First-principles data

1. amorphous SiO2 with 4.1 OH per nm², bis(ethylbenzene)molybdenum adsorbed on a full inhibitor layer of (dimethylamino)trimethylsilane (bound by SiMe3(NMe2) + H* → SiC3H9* + C2H7N; 2.8 per nm²), less one molecule per cell,, 1.45 nm² cell: optB88-vdW//r2SCAN+rVV10 (remark: not checked against measurements; one patch of a glass that a learned potential made; the slab has a lower form) molecular E_ads, negative for exothermic adsorption -1.17 eV